Compound	Symmetry	System	Theory	Remark	Result	experiment
BiCuSCl2	Cmcm, orthorhombic	under uniaxial strain of -1% in the [010] direction	PBEsol	doubtful: it relaxed to a cell whose proportions differ from the given one's by over 8%	strain energy per atom 0.190 meV/atom; axial stress under uniaxial loading (tensile positive) -0.295 GPa	-
TaLaBa2O6	C2/m, monoclinic	-	MACE-MPA-0 (machine-learned potential)	-	formation energy from the elements -3.3 eV per atom	-
HfW3S4O4	Cmmm	+0.75% biaxial strain in the (001) plane	PBE	-	mean atomic volume 15 Å³/atom	-
Ga10NiLu3	Cm, monoclinic	-	PBE	-	formation energy from the elements -0.4 eV per atom	-
Sn2GeSi3N8	Pm, monoclinic	uniaxial [001] strain of -3.6%, laterally clamped	HSE06@PBE	-	computed Eg 3.4 eV	-
ScInO3	C2/m, monoclinic	-	SevenNet-0 (machine-learned potential)	-	min. optical phonon freq. at Γ (imag. as negative) 47.40 cm^-1	-
Sn2InCsO6	P4/mmm, tetragonal	-	SevenNet-l3i5 (machine-learned potential)	-	min. optical phonon freq. at Γ (imag. as negative) -159.5 cm^-1	-
AlV2C MAX phase	-	-	PBEsol	-	DOS near EF (about ±0.2 eV) 0.550 states/eV per atom	-
Cd4Zn2SeTe5	Pmm2, orthorhombic	+2.4% (010) biaxial strain	PBEsol	-	hole effective mass mh* harmonically averaged over directions 0.121 m₀; strain energy per atom 8.069 meV/atom; average in-plane normal stress (+ tensile, − compressive) 1.824 GPa	-
In2NAs	R3m	-	PET-OMat-S (machine-learned potential)	-	min. optical phonon freq. at Γ (imag. as negative) 53.37 cm^-1	-
MoSeTe	P3m1, trigonal	+1.5% (0001) biaxial strain	rev-vdW-DF2	-	mean atomic volume 23 Å³/atom	-
InGa3Te2Se2	P3m1	-	PBE+D3(BJ)	without LO-TO splitting	highest phonon wavenumber at q = 0 (without LO–TO splitting) 282 cm^-1	-
2H-SnS2	-	applied [1-100]–[0001] shear of +1.8%	PBE+D3(BJ)	-	computed Eg 1.2 eV	unstrained SnS2 (hexagonal, P-3m1): band gap = 2.3 eV
ScLiO2	P41212, tetragonal	-	LDA	-	computed direct band gap 4.314 eV	-
CoBiO2F2	C2/c, monoclinic	-	r2SCAN	-	max. atomic spin moment ms 3.060 μB	-
VSiC2	R3m, rhombohedral	-	PET-MAD-S 1.6 (machine-learned potential)	-	mean atomic volume 11 Å³/atom	-
ordered Mg0.25Zn0.75O	Cc, monoclinic	-1% (001) biaxial strain	PET-OMat-S (machine-learned potential)	-	mean atomic volume 12 Å³/atom	-
CoTiGe	P-62m, hexagonal	under biaxial strain of +1.5% in the (0001) plane, other dimensions fixed	PBE	-	magnetic moment per atom 0.1 μB per atom	-
Ti2ZrHfO8	Pm, monoclinic	applied [100]–[010] shear of +4.5%	PBE	-	mean nearest-neighbor separation 1.897 Å; shortest O–neighbor distance in the first coordination shell 1.799 Å; largest O–ligand distance in the first coordination shell 2.188 Å	-
ordered Cd0.5Zn0.5O	Cm, monoclinic	-	MACE-MPA-0 (machine-learned potential)	-	mean atomic volume 15 Å³/atom	-
Al2Cd3O6	R3m, rhombohedral	-	SevenNet-0 (machine-learned potential)	-	formation energy from the elements -1.7 eV per atom	-
SbNbCl4I4	Pmmm, orthorhombic	-	rev-vdW-DF2	doubtful: the cells may differ in a second way, such as a distortion that only some of them made, so their differences needn't come from the stated change	computed Eg 0.0 eV	-
WTiO5	Amm2, orthorhombic	under biaxial strain of -3.6% in the (001) plane, other dimensions fixed	PBEsol	-	DOS near EF (about ±0.2 eV) 0.091 states/eV per atom; strain energy per atom 71.06 meV/atom; average in-plane normal stress (+ tensile, − compressive) -25.55 GPa	-
CuPd5P2As2	Fmm2	-1.2% biaxial strain in the (010) plane	PBEsol	-	DOS near EF (about ±0.2 eV) 0.591 states/eV per atom; strain energy per atom 2.193 meV/atom; average in-plane normal stress (+ tensile, − compressive) -1.774 GPa	-